1. SiC [F4̄3m, No. 216], Al_Si at the Si core of the 90° Shockley partial dislocation, Burgers vector 1/6⟨112⟩, line along ⟨110⟩, glide plane (111), core structure: glide set, with the double-period reconstruction, one defect per 12.3 Å of line: HSE06 on r2SCAN geometries (remark: the same calculation in r2SCAN missed its lab check in Si) binding energy to the dislocation (positive = attractive) at a Fermi level 0.64 eV above the VBM 1.88 eV, binding energy to the dislocation (positive = attractive) at a Fermi level 2.23 eV above the VBM 0.61 eV
2. Si [Fd3̄m, No. 227], Zn interstitial at the 90° Shockley partial dislocation, Burgers vector 1/6⟨112⟩, line along ⟨110⟩, glide plane (111), core structure: glide set, with the single-period reconstruction, one defect per 15.4 Å of line: HSE06 on r2SCAN geometries (remark: the same calculation in r2SCAN missed its lab check; the clean core has a lower form, which was corrected for) binding energy to the dislocation (positive = attractive) for a mid-gap Fermi level, charge state 0 at the core and +1 in the bulk 0.88 eV, binding energy to the dislocation in charge state +2 (positive = attractive) 0.60 eV, binding energy to the dislocation in charge state +1 (positive = attractive) 0.79 eV, binding energy to the dislocation in charge state 0 (positive = attractive) 1.04 eV